First-principles data

When the reaction CH3CH2OH* → CH3CH2O* + H* on Ir(111) precovered with 11.6 F per nm² (1.03 nm² cell) is calculated with optB88-vdW//rev-vdW-DF2 (remark: not checked against measurements), the reaction energy (each species adsorbed separately) is 0.72 eV.
We ran scalar-relativistic ωB97M-V on the Tc–Ag pair (neutral atoms, isolated) (lowest electronic state found, relative to the separated-atom limit) (remark: not checked against measurements) and found that its interaction energy (2.4 Å apart) is -1.021 eV.
When gaseous ClCO (name: chloroformyl radical) is calculated with ωB97X-D3(BJ), the harmonic wavenumber (mode 1 of 3 in ascending order) is 390 cm-1, the harmonic wavenumber (mode 2 of 3 in ascending order) is 623 cm-1 and the harmonic wavenumber (mode 3 of 3 in ascending order) is 1965 cm-1.
We ran ωB97M-V//ωB97X-D3(BJ) on the gas-phase dissociation ScHCl2 → ScHCl + Cl (remark: not checked against measurements) and found that its bond dissociation energy at 0 K is 5.17 eV.
When a Ga atom (bonded to 4 O; 3.27 Å from the defect) at an O vacancy (charge +2; the missing O was bonded to 1 In, 1 Ga and 1 Zn; nearest metals Zn at 1.7 Å, In at 2.3 Å, Ga at 2.3 Å, Ga at 3.3 Å and Zn at 3.5 Å) in low-density a-InGaZnO₄ (ρ = 4.75 g/cm³) is calculated with DFT (r2SCAN) (remark: such values missed their lab check; a learned potential made the glass), the quadrupole coupling C_Q of ⁷¹Ga is 21.5 MHz and the field-gradient asymmetry η is 0.52.
We ran transition-state theory on r2SCAN+rVV10 on bis(ethylbenzene)molybdenum adsorbed on a full inhibitor layer of butylphosphonic acid (bound by BuPO3H2 + OH* → PC4H10O3* + H2O; 3.4 per nm²) on amorphous SiO2 with 4.1 OH per nm² (1.45 nm² cell) (remark: not checked against measurements; one patch of a glass that a learned potential made; the slab has a lower form; with estimated vibrations) and found that its log10 of the prefactor of molecular desorption in s⁻¹ (250 °C) is 18.4.
We ran rev-vdW-DF2 on a 5-atom Mo cluster on β-Si3N4(10-10) with 4.5 NH2 and 4.5 NH per nm² (lowest form found, unreacted with the surface) (remark: the same calculation in r2SCAN+rVV10 missed its lab check; rests on an intact structure that is metastable against reacting with the surface) and found that its energy to split into adsorbed clusters of 3 and 2 atoms is 3.97 eV.
We ran hybrid DFT (HSE06) on an Al atom (bonded to 4 O at 1.81 to 1.95 Å and 1 N at 1.94 Å; 1.0 Å into the amorphous Al2O3 from the interface at the N face (000-1) of GaN) in a stack of Al₂O₃/GaN(0001) interface (remark: one small model of the interface; the glass has partly ordered) and found that its intrinsic-atomic-orbital (IAO) charge of Al (ground state) is 1.26 e.
When the aqueous cleavage of the Si-O bond of Si(OSi(OH)3)2F-OSi(OH)3 (a cluster model of SiO2) by water (3 further explicit waters, in pure water, an alternative to the lowest path found, associative path) is calculated with ωB97M-V/SMD//B3LYP-D4 (remark: this method missed its lab check), the Gibbs energy barrier at 25 °C (largest rise from the reactants or any minimum reached first) is 66.1 kJ/mol.
We ran rev-vdW-DF2 on Al(CH₃CH(CH₂)CH₃)(CH₂CHCH₂)* on Al/Ir-terminated IrAl(110) and found that its shortest bond from adsorbate Al to surface Ir is 2.53 Å, its shortest bond from adsorbate Al to surface Al is 2.60 Å, its shortest bond from adsorbate C to surface Al is 2.40 Å, its shortest bond from adsorbate C to surface Ir is 2.20 Å, its longest Al-C bond length within the adsorbate is 2.16 Å and its longest C-C bond length within the adsorbate is 1.54 Å.
When the aqueous reaction In(OH)₂(H₂O)-OSi(OH)₃ + F⁻ (In–O cleavage, In silicate cluster model) (explicit solvation by 3 further H2O, 1 mol dm⁻³ etchant, mechanism in which the metal first coordinates the new ligand) is calculated with B3LYP-D4/C-PCM (remark: this method missed its lab check; the metal has fewer neighbors than in many solids, so may react far more easily than its film; the metal may hold too few waters; ωB97M-V's barriers on metals are below measured ones; forms with a further bridge, which can be much lower, were left out), the Gibbs energy rise at 25 °C (between the two points that set ωB97M-V's barrier) is 23.6 kJ/mol.
We ran PW6B95-D3(BJ)//ωB97X-D3(BJ) on the gas-phase oxidative addition Ir(C2H4)Cp + HCl → IrH(C2H4)CpCl (remark: the same calculation in ωB97M-V missed its lab check on transition metals' reaction enthalpies) and found that its reaction enthalpy at 298 K is -179.8 kJ/mol.
We ran PBEsol on HSE06 geometries on a pair made of a copper atom occupying a zinc lattice site and a fluorine atom occupying an oxygen lattice site (CuZn–FO) in wurtzite zinc oxide (charge +1, spin 1/2, about Cs symmetry, nucleus: O with 4 Zn at 1.97 to 1.98 Å, 5.05 Å from the atom with the most spin) and found that its isotropic ¹⁷O hyperfine coupling a is -2.03 MHz, its axial ¹⁷O hyperfine coupling b (A∥ = a + 2b) is -1.72 MHz, its quadrupole coupling eQVzz/h of ¹⁷O is -0.53 MHz and its net spin on the atom (in its Voronoi cell) is 0.010 electrons.
When tetrakis(dimethylamido)hafnium adsorbed on a full inhibitor layer of butanethiol (bound by BuSH + OH* → C4H9S* + H2O; 4.1 per nm²), less one molecule per cell, on model native oxide of Mo: a-MoO₃, 4.1 OH nm⁻² (A = 1.46 nm² per cell) is calculated with r2SCAN+rVV10 (remark: one patch of a glass that a learned potential made), the shortest distance from the molecule's H to the surface's O is 2.33 Å, the height of the precursor's Hf above the undisturbed layer's top heavy atom is -0.4 Å and the net Bader charge of the adsorbed molecule is 0.27 e.
When Cu2As (space group P4/nmm) is calculated with RPBE (remark: not checked against measurements), the product ρλ of resistivity and mean free path (constant mean free path, along a) is 9.85 ×10⁻¹⁶ Ω m², the product ρλ of resistivity and mean free path (constant mean free path, along c) is 12.5 ×10⁻¹⁶ Ω m² and the product ρλ of resistivity and mean free path (constant mean free path, averaged over directions) is 10.6 ×10⁻¹⁶ Ω m².
We ran ωB97M(2)//PBE0-D3(BJ) on the gas-phase reaction MoCl(OH)4 → Mo(OH)4 + Cl and found that its bond dissociation enthalpy at 298 K is 326.6 kJ/mol.